When YInO3 in P6_3cm is calculated with HSE06 hybrid DFT, the formation enthalpy is -2.67 eV per atom.
We ran r2SCAN meta-GGA on Mo5P6 in P-62m and found that its formation enthalpy is -0.53 eV per atom.
We ran r2SCAN meta-GGA on Ni2SiP in Pbcm and found that its formation enthalpy is -0.42 eV per atom.
When CsPt5SnTe2 in Cmmm is calculated with r2SCAN meta-GGA, the formation enthalpy is -0.49 eV per atom.
We ran r2SCAN meta-GGA on NaBaZrTaO6 in P4/nmm and found that its formation enthalpy is -3.23 eV per atom.
When TaHS2 in P-62c is calculated with r2SCAN+rVV10, the formation enthalpy is -1.00 eV per atom.
We ran r2SCAN+rVV10 on NbAsO4 in P21/c and found that its formation enthalpy is -2.25 eV per atom.
We ran r2SCAN meta-GGA on BaSr(O2)2 in C2/m and found that its formation enthalpy is -2.08 eV per atom.
We ran r2SCAN meta-GGA on GdMg11TiSi11O36 in Pm and found that its formation enthalpy is -2.84 eV per atom.
We ran HSE06 hybrid DFT on TlDyO2 in R-3m and found that its formation enthalpy is -2.38 eV per atom.
When Tl2ReO6 in P4_2/mnm is calculated with r2SCAN meta-GGA, the formation enthalpy is -1.15 eV per atom.
We ran r2SCAN meta-GGA on NaInSe in Cmcm and found that its formation enthalpy is -0.88 eV per atom.